Calculated properties

crystal; symmetry; theory; result
Cu3(TeO3)2F2; C2/m; r²SCAN+rVV10; volume 14.4 Å³/atom
RbTe3; C2/m; r²SCAN+rVV10; "energy above hull 84 meV/atom; cohesive energy 2.56 eV/atom; density 4.93 g/cm³; formation energy with spin-orbit coupling -0.477 eV/atom"